First-principles data

* strontium antimonide SrSb3 (No. 12): r2SCAN meta-GGA average volume per atom 34.2 Å3/atom
* intermetallic CsRbHg2Bi2 (No. 99): r2SCAN meta-GGA average volume per atom 39.2 Å3/atom
* intermetallic RhPt3 (No. 123): DFT-LDA average volume per atom 14.4 Å3/atom
* RaSrSeTe (No. 160): r2SCAN meta-GGA average volume per atom 38.8 Å3/atom
* MgPbZnSe3 (P3m1): SCAN average volume per atom 28.3 Å3/atom
* AuInTe2 (I-42d): PET-MAD-S 1.6 (machine-learned potential) average volume per atom 33.3 Å3/atom
* Hf3ZrO8 (P-4m2), -2.25% biaxial strain in the (100) plane: PET-MAD-S 1.6+D3(BJ) (machine-learned potential) average volume per atom 10.7 Å3/atom
* strontium silver gallium silicide SrAg2GaSi (No. 107): SevenNet-0 (machine-learned potential) average volume per atom 21.6 Å3/atom